First-principles data

Crystal  Space group  Case  Theory  Remark  Result
ordered WS$_{1.75}$Se$_{0.25}$  P3m1  at 2 GPa  PBE  -  electron effective mass m* 0.50 m₀
CdSnS$_3$  R$\bar{3}$  -  PBE+D3(BJ)  -  formation energy -0.6 eV atom⁻¹
SiGa  Pm$\bar{3}$m  -  LDA  -  formation energy 0.4 eV atom⁻¹
TiN  -  -  PBE+rVV10L  -  DOS near E$_F$ (about ±0.2 eV) 0.420 states/eV per atom; mean carrier speed at the Fermi energy 7.093 10⁵ m/s
Ca$_3$Zr$_2$O$_7$  I4/mmm  -  SevenNet-l3i5 (machine-learned potential)  -  volume per atom 15 Å^3/atom
ordered MoS$_{0.25}$Se$_{0.25}$Te$_{1.5}$  -  2D sheet, +3% biaxial strain in its plane  PBE  doubtful  WF 4.8 eV
Cd5ZnS6  R3  -1% biaxial strain in the (0001) plane  PBEsol  -  direction-averaged hole mass m$_h$ (harmonic mean) 0.340 m₀; strain energy 1.793 meV/atom; half-trace of the in-plane stress tensor (compression negative) -1.040 GPa
rutile TiO$_2$  P4$_2$/mnm  +4.5% uniaxial strain along [110]  Buckingham (force field)  -  strain energy 25.57 meV/atom; uniaxial stress (tension positive) 17.07 GPa